First-principles data

Calculations on N on S's site in 2H-WS2 (space group P63/mmc) (2H polytype, at the measured lattice, charge 0, C3v symmetry) with RPBE yield a mean N–W distance (defect N to 3 W neighbours) of 2.024 Å.
With DFT (PBEsol), we obtain for N on Se's site in 2H-WSe2 (space group P63/mmc) (2H polytype, at the measured lattice, charge 0, C3v symmetry) a mean N–W distance (defect N to 3 W neighbours) of 2.003 Å.